{"compound": "In8Se", "space_group": "I4/mmm", "system": "(1 1 0) face, 16.0-Å-thick slab", "method": "DFT-PBEsol", "work function [eV]": 3.79}
{"compound": "CoIr3", "space_group": "I4/mmm", "system": "(1 0 0) face, 7.5-Å-thick slab", "method": "mBEEF", "work function [eV]": 5.40}
{"compound": "Y2ZnGa3", "space_group": "P3m1", "method": "DFT (LDA)", "DOS within ~0.4 eV of E_F [states/eV per atom]": 0.488}
{"compound": "FeB-type TiSi", "system": "(1 1 0) face, 4.7-Å-thick slab", "method": "DFT (r2SCAN)", "work function [eV]": 4.42}
{"compound": "ScGe2", "space_group": "C2/c", "system": "silicon substitutional on germanium (Si_Ge) (site 2 of 3), 1 in every 32 substituted", "method": "DFT-PBEsol", "DOS within ~0.4 eV of E_F [states/eV per atom]": 0.399}
{"compound": "AlGa2PSb2", "space_group": "Cm", "system": "arsenic substitutional on antimony (As_Sb), 1 in every 10 substituted", "method": "DFT (r2SCAN)", "substitution energy E_sub [eV]": -0.48}
{"compound": "InAu2Mg3", "space_group": "P4/mmm", "method": "PET-MAD-S 1.6 (machine-learned potential)", "softest optical mode frequency at q = 0 (negative if unstable) [cm⁻¹]": 45.91}
{"compound": "Sn4GaAl3Te4", "space_group": "Pm", "method": "HSE06+D3(BJ)", "cell volume per atom [Å3/atom]": 30.9}
{"compound": "Al4As3Sb", "space_group": "Amm2", "system": "neutral vacant aluminum site (Va_Al) (site 2 of 5), 48-atom host supercell, chemical potentials taken from the elemental phases", "method": "DFT-PBEsol", "remark": "doubtful", "ΔE_f [eV]": 2.73}
{"compound": "Ti3S5Te", "space_group": "P3m1", "method": "DFT (r2SCAN)", "DOS within ~0.4 eV of E_F [states/eV per atom]": 0.350}
{"compound": "pyrite-type PbO2", "system": "aluminum substitutional on lead (Al_Pb), 1 in every 16 substituted", "method": "DFT (r2SCAN)", "net spin magnetization integrated over the cell [μ_B]": 1.07, "maximum local spin moment [μ_B]": 0.491}
{"compound": "LaSeCl", "space_group": "Pnma", "system": "(1 0 0) face, 18.8-Å-thick slab", "method": "DFT (r2SCAN)", "γ_surf [J/m2]": 0.72}
{"compound": "TiZr4HfN6", "space_group": "P4mm", "system": "carbon substitutional on nitrogen (C_N) (site 6 of 6), 1 in every 24 substituted", "method": "PET-OMat-S (machine-learned potential)", "substitution energy E_sub [eV]": 1.55}
{"compound": "SnV2ZrSe8", "space_group": "C2", "method": "vdW-DF-cx", "remark": "doubtful: it includes the strain energy of another functional's geometry", "heat of formation [eV atom⁻¹]": -0.75}
{"compound": "AuMgBa", "system": "(101)-oriented slab, roughly 12 angstroms thick, using the ordered phase's crystallographic axes", "method": "DFT (r2SCAN)", "calculated energy gap [eV]": 0.00}
{"compound": "Gd2OS2", "space_group": "P21/c", "system": "(0 1 0) face, 10.4-Å-thick slab", "method": "DFT (r2SCAN)", "γ_surf [J/m2]": 1.11}